Calculated properties

Within DFT-r2SCAN, the (001) surface of NaCo4Al2Te2 in P4/mmm (no spin) is found to have a surface energy γ of 0.16 J m⁻². The (0001) face of Cu-Be-Al compound Cu3Be8Al in R3m was studied in DFT-r2SCAN, where its surface energy γ equals 1.98 J m⁻².